{"formula": "Ag3Al4AuSr2", "sg": "No. 115", "case": "Al_Ag⁰ defect (5-fold site), 30-atom cell, μ_i = μ_i(pure element)", "xc": "DFT-r2SCAN", "E_f [eV]": -0.16}
{"formula": "Au4Cu5Ni", "sg": "No. 123", "case": "(110)-oriented surface, 8.2 Å thin film", "xc": "DFT-HSE06", "remark": "doubtful: it includes the strain energy of another functional's geometry", "γ_surf [J/m²]": 1.24}
{"formula": "BaFMnP", "sg": "No. 129", "case": "(100)-oriented surface, 7.9 Å thin film", "xc": "r2SCAN+rVV10", "work function Φ [eV]": 2.90}
{"formula": "K2CuNbS4", "sg": "Fddd", "case": "Pb substituting for Cu, 1 in 4", "xc": "optB86b-vdW", "remark": "doubtful: it includes the strain energy of another functional's geometry", "substitution energy E_sub [eV]": 1.88}